1. [Co(C2H3N3)2(H2O)4]³⁺ in aqueous solution, octahedral, singlet, ligand bound by 2 ring N, protonated at ring N ×2; ligand, in any protonation state: 1,2,4-triazole: ωB97M-V/SMD//B3LYP-D4 with no outer waters lowest Wiberg bond order from Co to the ligand's ring N 0.46, highest Wiberg bond order from Co to the ligand's ring N 0.47, smallest Wiberg bond order among the Co–OH2 bonds 0.30, greatest Co–Ow Wiberg index among the water ligands 0.36